Ga2TlAg3Te6 (space group I-4, tetragonal) | PBEsol | arithmetic mean of the Voigt and Reuss shear moduli 15.62 GPa | VRH-averaged elastic modulus E 42.06 GPa | stiffness matrix element C11 59.20 GPa | stiffness matrix element C12 39.58 GPa | stiffness matrix element C13 39.00 GPa | stiffness matrix element C33 57.04 GPa
SiCl4 (space group I-43m, cubic) | PET-OMat-S+D3(BJ) (machine-learned potential) | arithmetic mean of the Voigt and Reuss shear moduli 3.01 GPa | VRH-averaged elastic modulus E 7.27 GPa | stiffness matrix element C11 6.02 GPa | stiffness matrix element C12 3.19 GPa | stiffness matrix element C44 4.97 GPa | ν (Hill average) 0.207
Ba2WTiO6 (space group Fm-3m) | PET-OMat-S (machine-learned potential) | arithmetic mean of the Voigt and Reuss shear moduli 56.44 GPa | VRH-averaged elastic modulus E 151.2 GPa | ν (Hill average) 0.340 | longitudinal acoustic velocity (polycrystalline average) 5.652 km/s | transverse elastic wave velocity in the polycrystal 2.783 km/s | Θ_D (elastic) 388.6 K
Cu2Mn (space group Cmcm, orthorhombic) | MACE-MPA-0 (machine-learned potential) | arithmetic mean of the Voigt and Reuss shear moduli 44.38 GPa | VRH-averaged elastic modulus E 118.8 GPa | highest Gamma-point phonon wavenumber of the calculated cell 225.2 1/cm | ν (Hill average) 0.338 | longitudinal acoustic velocity (polycrystalline average) 4.803 km/s | transverse elastic wave velocity in the polycrystal 2.377 km/s